Simulation summary

According to PBEsol, CdZnGeSe4 [I-4] (+1.2% uniaxial strain along [100]) (remark: doubtful) has a static ε$_{r}$ of 11.9. At the PBEsol level, dimagnesium silicate [P$\bar{3}$m1] (ε_[1$\bar{1}$00] = +1.2%, uniaxial) shows a static ε$_{r}$ of 8.1. Measurements on unstrained Mg2SiO4 (forsterite, orthorhombic, Pnma) find a static permittivity of 6.2. At the PBEsol level, RaInO$_{6}$I [P312] shows a static ε$_{r}$ of 10.1. At the PBEsol level, InBPSb [R3m] (remark: doubtful) shows a static ε$_{r}$ of 15.1. At the r2SCAN level, MgLa2TiO6 [C2/m] (-1.2% uniaxial strain along [001]) shows a static ε$_{r}$ of 34.7. In the lab, unstrained La(Mg0.5Ti0.5)O3 (alloy) shows a static permittivity of 27.6 (ceramic, at 7.1 GHz). According to r2SCAN, titanite-type CaGe$_{2}$O$_{5}$ [C2/c] (uniaxial [010] strain of -3%, laterally clamped) has a static ε$_{r}$ of 10.9. Measurements on unstrained CaGe2O5 (phase not stated) find a static permittivity of 10.9 (ceramic, at 10 GHz). At the PBEsol level, PbBiO$_{2}$F [P2$_{1}$/m] (ε_[001] = +0.75%, uniaxial) shows a static ε$_{r}$ of 24.5. According to PBEsol, Y$_{6}$WO$_{12}$ [R$\bar{3}$] has a static ε$_{r}$ of 22.8. According to PBEsol, Hf3TiO8 [C2/m] (-2.4% biaxial strain in the (001) plane) has a static ε$_{r}$ of 55.8. According to PBEsol, In$_{2}$SnS$_{5}$ [P1] has a static ε$_{r}$ of 10.4. At the PBEsol level, K$_{2}$GaF$_{5}$ [P4/mmm] shows a static ε$_{r}$ of 7.6. According to r2SCAN, NaLiH$_{4}$O$_{2}$BrI [Pm] (pressure: 8 GPa) has a static ε$_{r}$ of 6.0. According to PBEsol, MgCdO$_{2}$ [R3m] (pressure: 4 GPa) (remark: doubtful) has a static ε$_{r}$ of 8.3. According to PBEsol, Mg$_{2}$Zn$_{3}$CdSe$_{2}$Te$_{4}$ [C2] (remark: doubtful) has a static ε$_{r}$ of 10.3. According to r2SCAN, ZnSiAsP [I212121] has a static ε$_{r}$ of 11.9. At the r2SCAN level, SrClBr [R-3m] shows a static ε$_{r}$ of 7.7. According to r2SCAN+D3(BJ)-ATM, LiAg$_{3}$TiSe$_{4}$ [P$\bar{4}$3m] has a static ε$_{r}$ of 11.2. At the r2SCAN level, Ti$_{2}$Pt$_{2}$GeC [R3m] (remark: doubtful) shows a static ε$_{r}$ of 23.4. At the PBEsol level, Zn$_{5}$Se$_{3}$STe [Cm] ((001) in-plane biaxial strain of +2%) (remark: doubtful) shows a static ε$_{r}$ of 10.8. At the PBEsol level, NaAlS$_{2}$ [I$\bar{4}$m2] shows a static ε$_{r}$ of 11.9. According to PBEsol, Ba3HfTiSnO9 [P3m1] has a static ε$_{r}$ of 41.3. According to PBEsol, MgCdZnSe$_{3}$ [Imm2] (remark: doubtful) has a static ε$_{r}$ of 9.5. At the r2SCAN level, Na$_{2}$CsNbO$_{4}$ [I$\bar{4}$2m] (biaxially strained by -3% in the (001) plane, cell otherwise fixed) shows a static ε$_{r}$ of 5.9. At the r2SCAN level, CsRbSc$_{2}$O$_{4}$ [P$\bar{6}$m2] shows a static ε$_{r}$ of 19.6. According to PBEsol, Sr$_{4}$YSc$_{7}$O$_{16}$ [Pm] has a static ε$_{r}$ of 20.4. According to r2SCAN, BaSrAsBr [R3m] has a static ε$_{r}$ of 12.3. At the PBEsol level, Be$_{2}$Zn$_{2}$Se$_{3}$Te [R3m] (remark: doubtful) shows a static ε$_{r}$ of 9.6. At the r2SCAN level, Mg2Zn3STe4 [R3m] (+1.5% biaxial strain in the (11-20) plane, other dimensions held) shows a static ε$_{r}$ of 9.5. According to PBEsol, calcium wolframate [P2/c] ((100) in-plane biaxial strain of -1.6%) has a static ε$_{r}$ of 15.3. In experiments on unstrained CaWO4 (I41/a), the static permittivity is 10 (ceramic, microwave frequency). According to r2SCAN, La3CuSnSe7 [P63] (+2.4% isotropic strain within the (0001) plane) has a static ε$_{r}$ of 17.9. According to r2SCAN+D4, SrZnGa$_{2}$O$_{5}$ [C2] has a static ε$_{r}$ of 14.7. According to r2SCAN, zinc germanium diphosphide [Pna2$_{1}$] has a static ε$_{r}$ of 11.7. In the lab, ZnGeP2 (chalcopyrite, I-42d) shows a static permittivity of 11.48.